Computed values

formula  space group  theory  layer height h from lowest to highest nucleus [Å]  layer strain upon isolation from the bulk [%]  bulk interlayer spacing [Å]  closest interlayer contact distance [Å]
ZrGeTe3Se  Cmc21  r2SCAN+rVV10  6.87  0.0  8.00  3.81